Simulation summary

1. freestanding (001)-oriented antipolar Pbca Hf0.5Zr0.5O2 thin film with a thickness of 6 cation layers, indexed on a 10.0 × 5.2 × 5.1 Å cell, Hf and Zr in alternate planes, bare, doped with 2 La for Hf and 1 O vacancy per 53 Å² cell, dopants in the second cation layer: one-shot HSE06 on r2SCAN+rVV10 orbitals and geometries (remark: not checked against measurements) La dissolution energy from hexagonal-phase La2O3, with monoclinic HfO2 as by-product -0.427 eV per La
2. m-ZrO2 (111) slab in vacuum (P21/c, 6 cation layers), bare, doped with 1 La for Zr and 1 interstitial H per 49 Å² cell, dopants in the outermost cation layer: one-shot HSE06 on r2SCAN+rVV10 orbitals and geometries (remark: not checked against measurements) energy of solution of hexagonal La2O3 with uptake of H2O and formation of monoclinic ZrO2 -1.804 eV per La